Calculated properties

DFT-HSE06 gives CdZn4SeTe4 (R3m) (+2.4% biaxial strain in the (10-10) plane) a lowest zone-center optical phonon frequency (negative if imaginary) of 28.18 1/cm.
DFT-PBEsol predicts that MgZn4SSe4 (I-4m2) (+1% uniaxial strain along [001]) has a lowest zone-center optical phonon frequency (negative if imaginary) of 46.15 1/cm.
DFT-PBEsol predicts that Zr2WN3 (P-3m1) has a lowest zone-center optical phonon frequency (negative if imaginary) of 115.2 1/cm.
DFT-PBEsol predicts that AlNi2 (I4/mmm) has a lowest zone-center optical phonon frequency (negative if imaginary) of 206.0 1/cm.